DFT results

Within TASK, MgAg2SnS4 in P-42m, tetragonal is found to have a calculated smallest direct gap of 1.621 eV.

Within B1WC, ScOF in F-43m, cubic is found to have a calculated smallest direct gap of 6.711 eV.

Within SCAN, rutile GeO2 is found to have a calculated smallest direct gap of 2.362 eV. Experimentally, GeO2 (P42/mnm) has a band gap of 4.68 eV (rutile).

KBaBiI6 in P312, trigonal was studied in WC, where its calculated smallest direct gap equals 2.730 eV.

KF2 in R-3m, rhombohedral was studied in HSEsol, where its calculated smallest direct gap equals 2.672 eV.

Within PBEsol+D3, MgZn5S5Se in P3m1, trigonal is found to have a calculated smallest direct gap of 1.806 eV.

Within HSE06+D3(BJ), InSb3SeTe5 in Pm, monoclinic (remark: doubtful: the gap is so narrow that the bands may be crossed or inverted) is found to have a calculated smallest direct gap of 0.633 eV.

ordered Cs0.5Li0.5ZnP in P-3m1, trigonal was studied in HSEsol, where its calculated smallest direct gap equals 1.826 eV.